## NbRh3 (Pm-3m), Ta substituting for Rh, 8.33% Ta
hybrid DFT (HSE06) results
N(E) within ~0.4 eV of EF: 0.481 states/eV per atom

## HgS (P4₂/mnm, no. 136)
DFT (r2SCAN) results
formation enthalpy: -0.2 eV per atom
measured: HgS (phase not stated): formation enthalpy -58.2 kJ/mol (298 K)

## Pt3Sb2 (Ibam), (110) surface, 11.1 Å film
hybrid DFT (HSE06) results
N(E) within ~0.2 eV of EF: 0.319 states/eV per atom

## Ge₂Si₇C (Imm2, no. 44)
DFT-PBEsol results
bulk modulus B0: 99 GPa

## Ag₃Cu₇ (P4/mmm, no. 123)
PET-OMAD-S (machine-learned potential) results
average volume per atom: 13 Å³ per atom

## (010)-oriented Fe₃Pt₂Ni surface (C2/m, no. 12), 7.9 Å film
DFT (r2SCAN) results
work function Φ: 4.4 eV

## Pb₄SnS₅ (C2/m, no. 12), arsenic-for-sulfur substitution (next to 5 Pb and 1 Sn), 1 in 15
DFT (r2SCAN) results
unit cell dimension a: 13.92 Å
cell parameter along the b axis: 4.202 Å
lattice parameter c: 10.28 Å
mean distance between the dopant and its 6 nearest neighbours: 2.940 Å
change in average atomic volume: -0.411 %

## AuAg₂ (Fddd, no. 70)
DFT (LDA) results
N(E) within ~0.4 eV of EF: 0.284 states/eV per atom

## (110)-oriented Fe₂PtPdNi₂ surface (P4/mmm, no. 123), 5.6 Å film
DFT (r2SCAN) results
average nearest-neighbour interatomic distance: 2.472 Å
slab thickness d between the centres of the outermost atoms: 3.922 Å
minimum atomic pair distance r_min: 2.375 Å

## Nb₄AsP₃ (Pm, no. 6), neutral vacant phosphorus site (site 3 of 6), 32-atom cell
DFT-PBEsol results
calculated gap between the highest occupied and lowest unoccupied levels: 0.000 eV

## HfZrO (P3m1, no. 156)
hybrid DFT (HSE06) results
N(E) within ~0.2 eV of EF: 0.198 states/eV per atom
average Fermi velocity: 7.852 10⁵ m/s

## Au₅Sn (R32, no. 155), manganese-for-gold substitution (next to 9 Au and 3 Sn), 1 in 20
HSE12 results
spin polarisation in the vicinity of the Fermi level: -7.91 %
largest on-site spin moment: 4.662 μ_B